[DFT-PBEsol] α-cristobalite SiO2(101) with 4.9 single silanols per nm², band of the antisymmetric C-H stretch of CH2 bonded to C and Mo (one mode per cell) at the reacting site after the step O-MoCl4* + BEt3 → O-MoEtCl3* + BEt2Cl (earlier: MoCl5 binds at O-H and loses Cl as HCl), 1.6 nm² cell (remark: such values missed their lab check in r2SCAN+rVV10; the product may have lower forms): wave number (harmonic) = 3085 cm-1